First-principles data

* Al2 Pd1 Pt3 Y2 [#156]: HSE12s theoretical bandgap 0.00 eV
* As1 Bi2 In8 P3 [#6]: GGA-PBEsol theoretical bandgap 0.00 eV
* Ag2CdSnSe4 [Aem2]: r²SCAN theoretical bandgap 0.00 eV
* Al2 Co1 Ir2 Ti2 V1 [#115], P-4m2 chemical order, 100% hetero-pairs: GGA-PBEsol theoretical bandgap 0.00 eV
* Mg1 Pb3 S4 [#25]: HSE theoretical bandgap 1.02 eV
* Ba1 Cu2 Ir1 [#166], lattice parameters set to BaNiCu₂ values: LDA theoretical bandgap 0.00 eV
* Be2 F5 K1 [#5], uniaxial [001] strain of +1%: HSE theoretical bandgap 9.46 eV
* Cd1 F6 Mo1 [#148], +1.6% biaxial strain in (0001), no Poisson relaxation: r2SCAN+rVV10 theoretical bandgap 0.56 eV
* SrAu4Sb4 [I4/m], on the lattice of SrAu4Bi4: HSE theoretical bandgap 0.00 eV
* GaAlPAs [Pmm2], at 6 GPa: TASK theoretical bandgap 1.93 eV
* Ti2Ni4SnGa [P4/mmm]: LDA theoretical bandgap 0.00 eV
* Rh1 Ti3 W2 [#139], I4/mmm chemical order, 56% hetero-pairs: r²SCAN theoretical bandgap 0.00 eV
* Cu1 Li2 P1 S4 [#7]: HSE theoretical bandgap 3.29 eV
* Re1 W8 [#139]: SCAN+rVV10 theoretical bandgap 0.00 eV
* C3H4I2O2 [P21/c], at 0.5 GPa: DD-RSH-CAM theoretical bandgap 5.47 eV
* Ag2 Al7 Ca2 La1 [#166]: r2SCAN-L theoretical bandgap 0.00 eV